Simulation summary

wurtzite AlN with Ca on 8.33% of the cation sites and Hf on 8.33% of the cation sites, (0001) film at -2% biaxial strain, one quasi-random Al40Ca4Hf4N48 cell, uniform polarization reversal through the layered hexagonal structure / r2SCAN+rVV10 / mean anion shift relative to the cation sublattice 1.237 Å / average effective charge carried by an anion during switching -2.94 e
Al,H-codoped polar orthorhombic HfO2 (Pca2₁) with Al on 6.25% of cation sites and H on 3.12% of anion sites, mechanically free, single SQS configuration Hf30Al2O62H2, uniform polarization flip, spacer layers turn polar and polar layers turn into spacers / r2SCAN+rVV10 / mean anion shift relative to the cation sublattice 0.506 Å / average effective charge carried by an anion during switching -1.92 e
polar orthorhombic (Pca21) Hf0.5Zr0.5O2 with uncompensated vacancies on 1.56% of the O sites, (001) film at +2% biaxial strain, one quasi-random Hf16Zr16O63 cell, uniform polarization reversal with oxygen crossing the cation planes, through Pbcm / r2SCAN+rVV10 / mean anion shift relative to the cation sublattice 0.717 Å / average effective charge carried by an anion during switching -2.10 e
polar orthorhombic (Pca21) Hf0.5Zr0.5O2 with Be on 3.12% of the cation sites and compensating vacancies on 1.56% of the O sites, (001) film at -2% biaxial strain, one quasi-random Zr16Hf15BeO63 cell, uniform polarization reversal through the tetragonal structure / r2SCAN+rVV10 / mean anion shift relative to the cation sublattice 0.506 Å / average effective charge carried by an anion during switching -2.07 e
Y,H-codoped polar orthorhombic ZrO2 (Pca2₁) with Y on 3.12% of cation sites and H on 1.56% of anion sites, mechanically free, single SQS configuration Zr31YO63H, uniform polarization flip, spacer layers turn polar and polar layers turn into spacers / r2SCAN+rVV10 / mean anion shift relative to the cation sublattice 0.566 Å / average effective charge carried by an anion during switching -1.95 e
polar orthorhombic Hf0.5Zr0.5O2 (space group 29) with cation-site Gd at 12.5% and compensating O vacancies on 3.12% of the O sublattice, Hf14Zr14Gd4O62 SQS (one configuration), (111) film strained biaxially by 0%, collective polarization reversal, anions crossing the cation planes, Pbcm-mediated / r2SCAN+rVV10 / mean anion shift relative to the cation sublattice 0.773 Å / average effective charge carried by an anion during switching -2.01 e
polar orthorhombic Hf0.5Zr0.5O2 (space group 29) with cation-site Sr at 3.12% and compensating O vacancies on 1.56% of the O sublattice, (111) film with εxx = εyy = +3% in the film plane, one Zr16Hf15SrO63 SQS supercell, homogeneous reversal, former spacer layers carrying the polarization afterwards and former polar layers acting as spacers / r2SCAN+rVV10 / mean anion shift relative to the cation sublattice 0.459 Å / average effective charge carried by an anion during switching -1.95 e
Pca2₁ HfO2 with 6.25% La on cation sites and compensating vacancies on 1.56% of O sites, dopants filling adjacent cation planes perpendicular to the b axis in turn, mechanically free Hf30La2O63 cell, single-domain switching by way of Pbcm, oxygen traversing the cation layers / r2SCAN+rVV10 / mean anion shift relative to the cation sublattice 0.699 Å / average effective charge carried by an anion during switching -2.05 e
polar orthorhombic Hf0.25Zr0.75O2 (space group 29) with cation-site La at 12.5% and compensating O vacancies on 3.12% of the O sublattice, stress-free, single Zr21Hf7La4O62 special quasirandom structure, collective polarization reversal through the Pbcm intermediate with oxygen crossing the cation planes / r2SCAN+rVV10 (remark: the polar phase is strongly distorted; includes an atom's hop to another site) / mean anion shift relative to the cation sublattice 0.851 Å / average effective charge carried by an anion during switching -1.99 e
polar orthorhombic (Pca21) HfO2 with Er on 6.25% of the cation sites and compensating vacancies on 1.56% of the O sites, (001) film at -2% biaxial strain, one quasi-random Hf30Er2O63 cell, uniform polarization reversal with the polar and spacer layers swapping roles / r2SCAN+rVV10 / mean anion shift relative to the cation sublattice 0.567 Å / average effective charge carried by an anion during switching -2.02 e